Simulation summary

Formula  System  Method  Remark  Result
gas-phase addition reaction of WOCl$_4$ with N$_2$H$_4$ giving W(NH$_2$NH)(OH)Cl$_4$  -  r2SCAN-D4//ωB97X-D3(BJ)  not checked against measurements  Δ‡H at 298 K (singlet PES, referenced to separated reactants) 25.3 kJ mol⁻¹
gas-phase reaction Ta(OMe)5 + H2 → TaH(OMe)4 + MeOH  -  r2SCAN-D4//PBE0-D3(BJ)  not checked against measurements; the saddle lies below the separated products  enthalpy of activation at 298 K (one step, relative to separated reactants) 99.9 kJ mol⁻¹
gas-phase reaction HfCpEt3 → HfCpHEt2 + C2H4  -  r2SCAN-D4//ωB97M-V  not checked against measurements; the saddle lies below the separated products  Δ‡H at 298 K (one step) 105.4 kJ mol⁻¹
gas-phase abstraction Ir(EtCp)(cod) + OH → Ir(cyclo[C(CH2CH2)CHCHCHCH])(cod) + H2O  cod: 1,5-cyclooctadiene  ωB97M-V//ωB97X-D3(BJ)  this method missed its lab check on activation energies  enthalpy of activation at 298 K (doublet pathway, from separated reactants) -16.1 kJ mol⁻¹
abstraction reaction SiHCl$_3$ + CH$_3$ → SiHCl$_2$ + CH$_3$Cl in the gas phase  -  ωB97M-V//ωB97X-D3(BJ)  this method missed its lab check on activation energies  enthalpy of activation at 298 K (doublet pathway, from separated reactants) 139.3 kJ mol⁻¹
gas-phase reaction CH3CH(CH3)NC(CH3)NC(CH3)CH3 → CH3C(CH3)NC(CH3)NH + CH3CHCH2  -  optB88-vdW//PBE0-D3(BJ)  the same calculation in ωB97M-V missed its lab check on main-group barriers  one-step enthalpy of activation, 298 K 234.9 kJ mol⁻¹
gas-phase reaction Hf(NHMe)4 → HfH(NHMe)3 + HN=CH2  -  ωB97M-V//PBE0-D3(BJ)  not checked against measurements; the saddle lies below the separated products  Δ‡H at 298 K (one step) 167.1 kJ mol⁻¹; activation Gibbs energy ΔG‡ at 298 K and 1 bar for a single step 175 kJ mol⁻¹; activation Gibbs energy ΔG‡ at 500 K and 1 bar for a single step 178 kJ mol⁻¹; activation Gibbs energy ΔG‡ at 700 K and 1 bar for a single step 181 kJ mol⁻¹
gas-phase reaction SiH3(NHEt) → SiH4 + HN=CHMe  -  ωB97M-V//PBE0-D3(BJ)  not checked against measurements  Δ‡H at 298 K (one step) 314.2 kJ mol⁻¹; activation Gibbs energy ΔG‡ at 298 K and 1 bar for a single step 319 kJ mol⁻¹; activation Gibbs energy ΔG‡ at 500 K and 1 bar for a single step 321 kJ mol⁻¹; activation Gibbs energy ΔG‡ at 700 K and 1 bar for a single step 324 kJ mol⁻¹
the gas-phase reaction Ta(NtBu)(NMe2)3 + H2O → Ta(NtBu)(NMe2)2(OH) + HNMe2  -  r2SCAN-D4//PBE0-D3(BJ)  not checked against measurements; the reactants first form a complex; the barrier from the reactants' complex may be much higher  enthalpy of activation at 298 K (one step, relative to separated reactants) -18.5 kJ mol⁻¹
gas-phase reaction InMe2(iPr) → InHMe2 + propene  -  PBE0-D3(BJ)  not checked against measurements  Δ‡H at 298 K (one step) 144.3 kJ mol⁻¹; one-step entropy change on activation at 298 K and 1 bar -25 J/(mol K)
gas-phase reaction SiBr3N(CH3)2 → CH3NCH2 + SiHBr3  -  r2SCAN+rVV10//PBE0-D3(BJ)  the same calculation in ωB97M-V missed its lab check on main-group barriers  one-step enthalpy of activation, 298 K 289.2 kJ mol⁻¹
gas-phase reaction ZnH(SMe) → Zn + MeSH  -  PBE0-D3(BJ)  not checked against measurements  Δ‡H at 298 K (one step) 242.2 kJ mol⁻¹; one-step entropy change on activation at 298 K and 1 bar 3 J/(mol K)
the gas-phase ligand exchange SnCl4 + Zn(C2H5)2 → Sn(C2H5)Cl3 + Zn(C2H5)Cl  -  r2SCAN-D4//ωB97X-D3(BJ)  not checked against measurements  Δ‡H at 298 K (singlet PES, referenced to separated reactants) 1.1 kJ mol⁻¹
reaction of Zn(CH$_3$)$_2$ with SiH$_4$ to form Zn(SiH$_3$)(CH$_3$) and CH$_4$ in the gas phase  -  r2SCAN-D4//ωB97X-D3(BJ)  not checked against measurements  Δ‡H at 298 K (singlet PES, referenced to separated reactants) 152.8 kJ mol⁻¹
gas-phase reaction EtCpH → cyclo[C(CHCH3)CHCHCHCH] + H2  EtCpH: 1-ethylcyclopentadiene  optB88-vdW//PBE0-D3(BJ)  the same calculation in ωB97M-V missed its lab check on main-group barriers  one-step enthalpy of activation, 298 K 347.7 kJ mol⁻¹
gas-phase reaction TaMe5 + HF → TaMe4F + CH4  -  r2SCAN-D4//PBE0-D3(BJ)  not checked against measurements; the reactants first form a complex; the barrier from the reactants' complex may be much higher  enthalpy of activation at 298 K (one step, relative to separated reactants) -19.8 kJ mol⁻¹